DFT results

Q: What does r2SCAN+rVV10//rev-vdW-DF2 give for the reaction Ir(EtCp)(chd)* → Ir(chd)* + (EtCp)* on Ir(111) precovered with 5.6 CO per nm² (1.61 nm² cell, chd: 1,3-cyclohexadiene) (remark: the same calculation in rev-vdW-DF2 missed its lab check on clean surfaces' barriers; any barrier to entering the layer is left out; DFT didn't follow the whole path; the saddle is mainly another motion than the bond's breaking)?
A: The apparent activation energy relative to the gas-phase reactant is -1.22 eV.

Task: estimate the r2SCAN+rVV10//rev-vdW-DF2 result for the loss of one O atom from adsorbed MoO₂Br₂ to the Mo(321) surface, leaving MoOBr₂* and O*, at an oxygen precoverage of 10.8 atoms per nm² (surface cell area 1.11 nm²) (remark: the same calculation in rev-vdW-DF2 missed its lab check on clean surfaces' barriers; the barrier may be too high, as the path starts above the reactants' lowest state; the saddle has no imaginary mode on a rigid slab; the surface itself rearranges; the layer rearranges into a higher form than its reference, and a lower one may exist).
Answer: apparent activation energy relative to the gas-phase reactant -2.76 eV and ΔETS relative to the clean surface (gas-phase reference for both) 4.20 eV

Task: estimate the optB88-vdW//rev-vdW-DF2 result for bond scission in AlH(CH₃)₂* to give AlH(CH₃)* and CH₃* on Al-terminated Al₃Ta(110) with a pre-existing Br adlayer of 7.2 atoms per nm² (surface cell area 1.4 nm²) (remark: the same calculation in rev-vdW-DF2 missed its lab check on clean surfaces' barriers; the layer has a lower arrangement that the search missed; the surface itself rearranges; counts from the reactant's rearranged layer; the top may be too high, as its layer is in a higher form than the reactant's; may include a further rebuilding of the surface; any barrier to entering the layer is left out).
Answer: apparent activation energy relative to the gas-phase reactant -0.44 eV

Task: estimate the rev-vdW-DF2 result for the reaction CH3CH2I* → C2H5* + I* on Ru(0001) precovered with 2.5 acac per nm² (1.59 nm² cell, acac: acetylacetonate) (remark: this method missed its lab check on clean surfaces' barriers; any barrier to entering the layer is left out).
Answer: apparent activation energy relative to the gas-phase reactant -1.20 eV

Task: estimate the optB88-vdW//rev-vdW-DF2 result for the elementary step Al(CH₃)₂Cl* → Al(CH₃)₂* + Cl* on the Al termination of Al₃Ti(110) at 6.4 nm⁻² I precoverage (surface cell area 1.4 nm²) (remark: the same calculation in rev-vdW-DF2 missed its lab check on clean surfaces' barriers; the layer has a lower arrangement that the search missed; the saddle has no imaginary mode on a rigid slab; the surface itself rearranges; counts from the reactant's rearranged layer; the top may be too high, as its layer is in a higher form than the reactant's).
Answer: apparent activation energy relative to the gas-phase reactant 0.16 eV

Q: What does r2SCAN+rVV10//rev-vdW-DF2 give for the elementary step NbCl₅* → NbCl₄* + Cl* on the Si termination of NbSi₂(101̄2) at 16.9 nm⁻² Nb precoverage (surface cell area 1.53 nm²) (remark: the same calculation in rev-vdW-DF2 missed its lab check on clean surfaces' barriers; the surface itself rearranges; counts from the reactant's rearranged layer; the top may be too high, as its layer is in a higher form than the reactant's; the layer is metastable; only an estimate, as no saddle converged; the top lies below the separated reactants or products)?
A: The apparent activation energy relative to the gas-phase reactant is -7.32 eV.

Q: What does r2SCAN+rVV10//rev-vdW-DF2 give for the breakup of surface-bound Rh(CH₂CHCH₂)₃ into adsorbed Rh(CH₂CHCH₂)₂ and CH₂CHCH₂ fragments on the (211) face of rhodium already carrying 7.3 CO per square nanometer (surface cell area 1.78 nm²) (remark: the same calculation in rev-vdW-DF2 missed its lab check on clean surfaces' barriers; any barrier to entering the layer is left out; the slab's lower magnetic state isn't used)?
A: The apparent activation energy relative to the gas-phase reactant is -3.25 eV.

Q: What does RPBE//rev-vdW-DF2 give for the elementary step SiH₃N(CH₃)₂* → SiH₂N(CH₃)₂* + H* on the Si termination of NiSi₂(111) at 8.7 nm⁻² Cl precoverage (surface cell area 1.15 nm²) (remark: the surface itself rearranges; the layer rearranges into a higher form than its reference, and a lower one may exist)?
A: The apparent activation energy relative to the gas-phase reactant is 2.50 eV.

Task: estimate the optB88-vdW//rev-vdW-DF2 result for the reaction Sc(Me-amd)Cp2* → ScCp2* + Me-amd* on Al/Sc-terminated Al3Sc(111) precovered with 6.9 H per nm² (2.03 nm² cell, Me-amd: N,N'-dimethylacetamidinate) (remark: the same calculation in rev-vdW-DF2 missed its lab check on clean surfaces' barriers; the search may have missed a lower arrangement of the layer; any barrier to entering the layer is left out; only an estimate, as no saddle converged; further bonds break past the saddle).
Answer: apparent activation energy relative to the gas-phase reactant 0.01 eV

Task: estimate the rev-vdW-DF2 result for the reaction Al(EtCp)I2* → AlI2* + (EtCp)* on Al-terminated Ni2Al3(10-11) (remark: this method missed its lab check).
Answer: apparent activation energy relative to the gas-phase reactant -2.39 eV

Q: What does RPBE//rev-vdW-DF2 give for decomposition of adsorbed CoH(PF₃)₄ to adsorbed CoH(PF₃)₃ and adsorbed PF₃ on the Co(0001) surface (remark: it probably has a faster way to split; the saddle is mainly another motion than the bond's breaking)?
A: The apparent activation energy relative to the gas-phase reactant is 1.36 eV.

Task: estimate the rev-vdW-DF2 result for the elementary step MoF₆* → MoF₅* + F* on the Si termination of Mo₃Si(110) at 7.4 nm⁻² Cl precoverage (surface cell area 1.35 nm²) (remark: this method missed its lab check on clean surfaces' barriers; the layer rearranges into a higher form than its reference, and a lower one may exist; any barrier to entering the layer is left out).
Answer: apparent activation energy relative to the gas-phase reactant -0.65 eV

Task: estimate the optB88-vdW//rev-vdW-DF2 result for TaBr₅* dissociation to TaBr₄* + Br* on the (101̄2) face of Si-terminated TaSi₂ carrying 6.5 CH₃ per nm² (surface cell area 1.53 nm²) (remark: the same calculation in rev-vdW-DF2 missed its lab check on clean surfaces' barriers; the saddle has no imaginary mode on a rigid slab; the surface itself rearranges; the layer rearranges into a higher form than its reference, and a lower one may exist; getting through the layer probably has a higher barrier).
Answer: apparent activation energy relative to the gas-phase reactant -0.33 eV

Q: What does r2SCAN+rVV10//rev-vdW-DF2 give for the reaction Ni(CH2CHCH2)(Cp)* → Ni(CH2CHCH2)* + (Cp)* on Ni/Si-terminated NiSi(111) precovered with 2.6 H per nm² (1.16 nm² cell) (remark: the same calculation in rev-vdW-DF2 missed its lab check on clean surfaces' barriers; the barrier may be too high, as the path starts above the reactants' lowest state; the layer rearranges into a higher form than its reference, and a lower one may exist; DFT didn't follow the whole path)?
A: The apparent activation energy relative to the gas-phase reactant is -0.75 eV.